Simulation summary

NbMoN in P4/nmm was studied in r²SCAN, where its reaction exothermicity with solid iron equals 0.00 eV per atom and its first-stage gravimetric Fe uptake capacity equals 0.0 %.